First-principles data

BaSbAs [No. 11], strontium replacing barium (Sr_Ba), sublattice concentration 1/8 by hybrid DFT (HSE06) (remark: doubtful: it includes the strain energy of another functional's geometry) -> substitution energy 0.3 eV